DFT results

r2SCAN molecular dynamics gives the recoil ejection of Al from the surface of (0001)-oriented fluorinated α-Al$_{2}$O$_{3}$ with 5.1 terminal F per nm² and 5.1 bridging F per nm² (outward normal kick of 24.94 eV, Al site with 5 Al-O and 1 Al-F bonds to the surface, 3.24 Å down from the uppermost atom, 1.37 nm² surface cell at 0 K, one trajectory) a maximum attractive force on the departing Al atom of 6.79 eV/Å, a displacement of Al along the outward surface normal at the maximum restoring force of 0.54 Å, an angle between the flight direction and the surface normal as the Al comes clear of 13 degrees, a lateral kinetic energy of the Al atom as it clears the surface of 0.28 eV, a slab kinetic energy as the Al atom clears the surface of 2.99 eV and a max. displacement in the slab as the Al gets clear of 0.68 Å.